DFT results

1. amorphous SiO2 with an areal fluorine density of 4.1 atoms/nm², etch step (*O)SiF3 + CH3F(g) → *OCH3 + SiF4(g) (CH3F breaking the last Si-O back bond; once the site has reacted with 1 HF), reacting Si initially has nearest neighbors F at 1.56, 1.57 and 1.57 Å and O at 1.61 Å and loses its bond to the one at 1.61 Å, 1.45 nm² cell: rev-vdW-DF2//r2SCAN+rVV10 (remark: r2SCAN+rVV10 missed its lab check on barriers; one patch of a glass that a learned potential made; one site of one small amorphous model; the surface is metastable, as it has a lower form) Ea (from the adsorbed state) 2.15 eV, ΔETS vs. isolated reactants 2.02 eV, ΔE‡_rev (adsorbed products → TS) 2.43 eV, overall reaction barrier, taken as the greatest climb from any state to a later one on the energy profile including desorption 2.15 eV
2. Al2Ca [Fd-3m], Cl on Ca's site: r2SCAN + defect scattering theory (remark: not checked against measurements) residual resistivity per atomic percent in the dilute limit 16.9 μΩ cm per at.%
3. bare AlN(10-10), surface Al atom (bonded to 3 N and H; 0.1 Å below the adsorbate-free surface's top heavy atom) beside reacted SiHMe3 (split into C2H7Si (on Al and N) and CH3 (on Al)), coverage 1.08 per nm²: r2SCAN ΔSCF on r2SCAN+rVV10 geometries (remark: its lab check passed, but had no case like this; its calibration, in a metal, may not carry over; other products may be lower) Al 2p3/2 XPS peak position on a binding-energy scale zeroed at the adsorbate-free surface's vacuum level and calibrated with one measured line 77.92 eV
4. gaseous Mo(CO)3(PF3)⁺, doublet, cation of: tricarbonyl(trifluorophosphine)molybdenum: ωB97M-V//ωB97X-D3(BJ) ΔE_elec (quartet − doublet) 0.26 eV
5. TiN(100) (clean surface), MoO2Cl2 adsorbed on a full inhibitor layer of 1,2,4-triazole (bound by triazole → C2H2N3* + ½ H2; 5.6 per nm²), less one molecule per cell,, cell footprint 1.78 nm²: rev-vdW-DF2//r2SCAN+rVV10 (remark: not checked against measurements) molecular ΔE_ads (negative for binding) -1.33 eV
6. 4-monolayer-thick WSe2 film stacked AbA/BcB/AbA/BcB from bottom to top, stacking listed bottom to top, anions in uppercase: optB86b-vdW (remark: not checked against measurements) calculated energy band gap 1.13 eV
7. Mo(110) with one threefold-site O atom per two top-layer Mo atoms (2×1 periodicity), Cl atom (bonded to Ta; Cl-Ta 2.30 Å) of intact adsorbed TaCl5, coverage = 0.89/nm2: r2SCAN+rVV10 (remark: at best metastable, as a reacted form is lower) z coordinate relative to the highest non-hydrogen atom of the slab without adsorbate 4.0 Å
8. extra In atom in borosilicate glass with four B to 15 Si, q = +1, mean over supercells: PBEsol on r2SCAN geometries (remark: not checked against measurements; the glass is a bond-switching model) ΔE‡ for 10 Å migration from the lowest-energy site 0.69 eV
9. amorphous form of InGaZnO4, Zn atom (bonded to 4 O; 3.71 Å from the defect) at interstitial H (charge -1; as a hydroxyl; nearest metals Ga at 2.2 Å, Zn at 2.3 Å, Ga at 2.7 Å, Ga at 2.7 Å and In at 3.0 Å): r2SCAN (remark: not checked against measurements; a learned potential made the glass; metals trap two of the electrons, and in HSE06 such forms are almost never as stable as charge +1; without the cell's charged background, about 0.2 eV higher per unit of positive charge; with the core hole its sign may differ) Zn 1s BE shift (initial state only) vs. mean Zn BE of the defect-free film 0.21 eV, ΔEB(Zn 1s, initial state) with respect to the same site in the defect-free cell 0.02 eV
10. Ir(111) with a terrace Cl coverage of 3.9 nm⁻², etch step *IrCl3 + *Cl → IrCl4(g) (the Ir is an adatom, and takes Cl from the terrace), simulation cell with a 1.02 nm² cross-section parallel to the surface: r2SCAN+rVV10 (remark: the open-shell product is less sure) ΔE_ZPE for the reaction to the separated products -0.02 eV
11. gas-phase dissociative electron attachment e⁻ + styrene → Ph⁻ + C2H3: ωB97M-V//ωB97X-D3(BJ) (remark: not checked against measurements) Eth (thermochemical, 0 K) 3.82 eV
12. surface reaction HCOOH(ad) → CHOH(ad) + O(ad) on ethylbenzene-modified Ru(0001) (1.3 molecules nm⁻²), 1.59 nm² cell, PhEt: ethylbenzene: optB88-vdW//rev-vdW-DF2 (remark: the same calculation in rev-vdW-DF2 missed its lab check on clean surfaces' barriers; the clean surface's cell may differ in width) TS energy shift, covered minus clean surface, gas-referenced -0.01 eV
13. one K atom on free-standing monolayer 1H-MoS2 with Nb in place of one Mo, at the transition state for passing through: r2SCAN+rVV10 d⊥ from the sheet mid-plane 0.00 Å, Bader effective charge of K, positive for electron loss 0.60 e, Hirshfeld spin moment of K 0.01 μ_B, total magnetic moment 0 μ_B, shortest K–Mo interatomic distance 2.29 Å, shortest K–S interatomic distance 2.60 Å
14. amorphous In-Ga oxide (In:Ga = 1:5), Ga atom (bonded to 5 O at 1.87 to 1.99 Å), defect-free, quenched sample 2: r2SCAN with semicore states (remark: such values missed their lab check; a learned potential made the glass) ⁷¹Ga C_Q 17.9 MHz
15. a-In–Ga–Zn–O with cation ratio In:Ga:Zn = 2:2:1, O atom (bonded to 2 Ga and 1 Zn; 3.15 Å from the defect) at interstitial H (charge -1; as a hydroxyl; nearest metals In at 2.5 Å, Zn at 2.5 Å, In at 2.9 Å, Zn at 3.0 Å and In at 3.2 Å): HSE06 on r2SCAN geometries (remark: such values missed their lab check; a learned potential made the glass; metals trap two of the electrons, and in HSE06 such forms are almost never as stable as charge +1; includes a lasting rearrangement of the glass) oxygen-17 quadrupolar coupling C_Q 5.21 MHz
16. Si(100)-(2×1), with one H on each dimer atom, reaction Mo(C6H6)2 → Mo(C6H6)* + C6H6, 1.18 nm² cell, gas at 10 Pa: transition-state theory on r2SCAN+rVV10 (remark: this method missed its lab check on sticking probabilities; a lower path may exist; a structure isn't fully relaxed; other bonds change too; the saddle covers only part of the step) lg of the reactive collision probability at the surface at 250 °C -14.1
17. freestanding (001)-oriented antipolar Pbca HfO2 thin film with a thickness of 8 cation layers, indices in the a, b, c = 10.0, 5.2, 5.0 Å setting, adsorbate-free: one-shot HSE06 on r2SCAN+rVV10 orbitals and geometries (remark: not checked against measurements; the k-mesh can miss a band edge) ionisation potential averaged over the two faces 7.84 eV, Eea averaged over the two sides 2.61 eV, calculated energy band gap (counting any surface states) 5.23 eV
18. TaF5 on Al-terminated Al3Ta(110): detailed balance with unit sticking on RPBE//rev-vdW-DF2 (remark: the same calculation in rev-vdW-DF2 missed its lab check on binding energies) log10 of the rate constant for desorption in s⁻¹ at 200 °C 9.5, log10 of the rate constant for desorption in s⁻¹ at 300 °C 11.0, log10 of the rate constant for desorption in s⁻¹ at 400 °C 12.0
19. ZrO2 in the polar orthorhombic Pca2_1 structure with Al replacing 6.25% and Ce replacing 3.12% of the cations, charge-balanced by vacancies on 1.56% of the O sites, zero external stress, random alloy modelled by one Zr29Al2CeO63 SQS: r2SCAN+rVV10 cell volume normalised by the number of cation sites 33.73 Å3, mean polar off-site displacement of the anion sublattice from fluorite 0.240 Å
20. a-In–Ga–Zn–O with cation ratio In:Ga:Zn = 1:1:2, Zn atom (bonded to 3 O and 1 H; to 4 O without the defect; 1.82 Å from the defect) at an O vacancy holding one H (charge -1; as H on metal; the missing O was bonded to 1 In, 1 Ga and 2 Zn; nearest metals Zn at 2.0 Å, Ga at 2.0 Å, In at 2.1 Å, Zn at 2.3 Å and Zn at 3.4 Å): HSE06 on r2SCAN geometries (remark: such values missed their lab check; a learned potential made the glass; it may ionize in a larger cell; metals trap two of the electrons, and in HSE06 such forms are almost never as stable as charge +1) QCC C_Q for Zn-67 26.2 MHz
21. O vacancy in an O-enriched stack of amorphous SiO2 between Ru(0001) electrodes, 1.1 extra O per nm², interface 2, 1.8 Å from the electrode's outermost plane, site bonded to 2 Ru and 1 Si, 10.5×10¹³ /cm²: HSE06 (remark: one site in one model; run without spin; not checked against measurements) E_f at the electrode's EF (O2 molecule reference) 4.18 eV, scavenging energy for moving this site's O to an interstitial site inside the electrode (negative = favourable) 5.34 eV, O transfer energy from this site to the nearer interface (negative = favourable) 1.31 eV
22. amorphous In-Zn-O with In:Zn = 1:5, Zn atom (neighbours O at 1.89, 1.92 and 1.96 Å; nearest metal Zn at 2.75 Å; 1.67 Å from the defect) at an O vacancy (charge +1; the missing O was bonded to 1 In and 3 Zn; nearest metals Zn at 1.3 Å, Zn at 1.7 Å, Zn at 2.3 Å, In at 2.6 Å and Zn at 3.3 Å): HSE06 on r2SCAN geometries (remark: not checked against measurements; a learned potential made the glass; it may ionize in a larger cell; the isotropic part lacks core polarization; this form is never the stable one in HSE06) zinc-67 isotropic hyperfine constant 208 MHz, ⁶⁷Zn hyperfine tensor eigenvalue closest to zero 197 MHz, intermediate-magnitude principal value of the ⁶⁷Zn hyperfine tensor 198 MHz, principal ⁶⁷Zn HFCC (largest in magnitude) 229 MHz
23. gaseous SnBr3: PBE0-D3(BJ) molecular dipole moment 1.57 D, highest occupied molecular orbital eigenvalue, ε_HOMO -7.34 eV, calculated HOMO-LUMO energy gap 2.39 eV, zero-point vibrational correction 5.6 kJ mol⁻¹, standard molar entropy at 298 K 377 J/(mol K), harmonic wavenumber of the most intense infrared absorption 257 cm-1
24. AlAs [F-43m], cleavage on the (110) plane, cut between atomic planes 2.01 Å apart, with Al and As outermost on both sides: r2SCAN energy per unit area to pull the two half-crystals rigidly apart by 0.15 Å 0.068 J m-2, energy per unit area to pull the two half-crystals rigidly apart by 0.3 Å 0.236 J m-2, energy per unit area to pull the two half-crystals rigidly apart by 0.45 Å 0.463 J m-2, energy per unit area to pull the two half-crystals rigidly apart by 0.6 Å 0.718 J m-2, energy per unit area to pull the two half-crystals rigidly apart by 0.66 Å 0.823 J m-2, energy per unit area to pull the two half-crystals rigidly apart by 0.8 Å 1.066 J m-2
25. gas-phase reaction GaH2(NiPr2) → GaH2 + NiPr2: a collision-limit estimate on ωB97M(2)//PBE0-D3(BJ) (remark: not checked against measurements) upper-bound log10 k(p→∞) at 200 °C, with k in s⁻¹ -18.3, upper-bound log10 k(p→∞) at 300 °C, with k in s⁻¹ -11.8, upper-bound log10 k(p→∞) at 400 °C, with k in s⁻¹ -7.3
26. first intermediate in the aqueous cleavage of the Si-O bond of Si(OH)3-OSiH3 (a cluster model of SiO2) by H3PO4 with H3O⁺, 3 further explicit waters, etchant at 1 mol/L, its parts already together, associative path; at this point: adduct: B3LYP-D4/C-PCM d(Si–O) for the bond to the leaving group 1.632 Å
27. interstitial Zn in amorphous InGaZnO4, +2 charge state, Fermi level at the middle of the gap, averaged over supercells using the most stable site in each: r2SCAN (remark: not checked against measurements; a learned potential made the glass) solution energy with bulk zinc as the reference state -2.58 eV, dissolution energy with respect to a free Zn atom -4.05 eV
28. single Mo atom on suspended pristine single-layer 1H-WSe2, 6% biaxial tension applied: RPBE on r2SCAN+rVV10 geometries (remark: not checked against measurements; may not be converged; a trap on the path costs more to leave; this method shows no barrier at that structure) through-sheet diffusion barrier from where the atom lands -0.01 eV
29. the gas-phase dissociative electron attachment e⁻ + GaCl2(OSiMe3) → GaCl2⁻ + OSiMe3: ωB97M-V//ωB97X-D3(BJ) (remark: not checked against measurements) Eth (thermochemical, 0 K) 1.29 eV
30. the gas-phase reaction Sn(NEtMe)4 → SnH(NEtMe)3 + MeN=CHMe: r2SCAN-D4//PBE0-D3(BJ) (remark: not checked against measurements) reaction enthalpy at 298 K 76.4 kJ mol⁻¹
31. Si dangling bond (backed by one Ge, one O and one Si) with B in place of the Si near the interface of HfO2/SiO2 on Si0.75Ge0.25(001) strained to Si, 0.6 Å into the Si0.75Ge0.25 from interface 1, its upper (001) face against SiO2: HISS (remark: one site in one model; not checked against measurements) passivation reaction energy (negative if exothermic) exchanging atoms with α-rhombohedral B and Si (Fermi level at mid-gap of Si0.75Ge0.25) -0.33 eV
32. amorphous SiO2 with one OH group per six Si atoms (Si36O75H6 model), reaction Si-OH + NH3 → Si-NH2 + H2O of one molecule with one Si-OH bond, for one reaction site picked to give a low-energy transition state, where O joining 1 H and 1 Si at 125° is displaced from Si bonded to 4 O, breaking a 1.61 Å bond: rev-vdW-DF2 on r2SCAN+rVV10 geometries (remark: not checked against measurements; the glass is a bond-switching model; other bonds change too) energy of the pre-reaction complex relative to the gas-phase molecule and the bare glass -0.25 eV